When cubic double perovskite barium zinc tungstate (ion: H, by: interstitial, directions: 1) is calculated with HSE06 (on a learned potential's structures, which DFT didn't relax again where its forces were small, with any size correction from that potential's own relaxations, and in HSE06's lattice), the HSE06 migration barrier of interstitial H along the lowest-energy path is 0.782 eV. When Co1 Li1 Si1 Ti1 (F-43m, #216) is calculated with r2SCAN+rVV10, the total magnetic moment per atom is 0.0 μB/atom. When the (51-2) face of Ag1 Cd1 Te3 Tl1 (Cm, #8) is calculated with r2SCAN+rVV10, the surface formation energy is 0.3 J/m^2. When Mg1 O4 Os1 (Cmmm, #65) is calculated with r2SCAN, the K0 is 168 GPa.